Calculated properties

Formula & Space group & System & Functional & Result \\
\hline
monoclinic Zr$_{2}$HfN & C2 & +1% strain applied along the [100] axis & PBEsol & volume 18 Å³ per atom \\
rhombohedral iridium trifluoride (IrF$_{3}$) & R$\bar{3}$c & - & PBEsol & elastic constant C44 54.27 GPa; Poisson's ratio (Hill average) 0.302; longitudinal speed of sound in a polycrystal 3.467 km/s; transverse speed of sound in a polycrystal 1.847 km/s; elastic Debye temperature 267.5 K \\